When Cd2Ga2O5 (R3m) (using the Cd2In2O5 cell parameters) is calculated with r²SCAN, the computed band gap E_g is 0.17 eV.